DFT results

1. La2YLuO6 (P2_1/c, No. 14), Ti_Lu, on 1 of 4 sublattice sites: SevenNet-l3i5 (machine-learned potential) energy of substitution 2.05 eV
2. In2Ga5AlP8 (P3m1, No. 156), V_Ga^× (site 4 of 5), 48-atom cell, chemical potentials of the pure elements: r2SCAN meta-GGA defect formation energy 4.67 eV
3. ZrPdSn (P6_3/mmc, No. 194), Pd_Sn^×, 36-atom cell, chemical potentials of the pure elements: HSE06 hybrid DFT (remark: doubtful: it includes the strain energy of another functional's geometry) defect formation energy -0.29 eV
4. (010) TiW2NbO8 surface (Cmm2, No. 35), 10.3 Å slab: r2SCAN+SOC N(E) within ~0.2 eV of EF 0.405 states/eV per atom
5. MnFe14Zn (Cmmm, No. 65), V_Fe^× (site 1 of 6), 32-atom cell, chemical potentials of the pure elements: MACE-MPA-0 (machine-learned potential) defect formation energy 2.18 eV
6. Rb2MgCdF6 (Fm-3m, No. 225): SevenNet-l3i5 (machine-learned potential) longitudinal sound speed in the polycrystalline material 4.829 km s⁻¹, S-wave velocity of the polycrystalline material 2.653 km s⁻¹, Debye characteristic temperature from elastic data 350.1 K
7. Ag2GeS3 (Cm): HSE06 hybrid DFT cell parameter a 7.069 Å, b 11.96 Å, c 6.443 Å
8. ruthenium monosulfide (P4/nmm, No. 129), two-dimensional crystal, 2 monolayers: HSE06+D3(BJ) N(E) within ~0.2 eV of EF 0.211 states/eV per atom
9. Ta2V3W (R-3m, No. 166): HSE06 hybrid DFT atomic volume 15.4 Å^3/atom
10. Ca4Sb2S (I-42d), neutral Ca vacancy, 28-atom cell: DFT (PBEsol) (remark: doubtful) net magnetic moment of the simulation cell (spin only) 0.355 Bohr magnetons, largest local magnetic moment (spin contribution) 0.084 Bohr magnetons
11. ordered Sc0.75Al0.25N (P2/m, No. 10), V_N^× (site 5 of 6), 32-atom cell, chemical potentials of the pure elements: PET-OMat-S (machine-learned potential) defect formation energy 3.93 eV
12. Au3Ag2 (P4/m, No. 83), V_Ag^×, cell size N_atoms = 30: r2SCAN meta-GGA mean radial displacement of the defect's first coordination shell (positive outward) -0.046 Å, max. displacement of host atoms 0.068 Å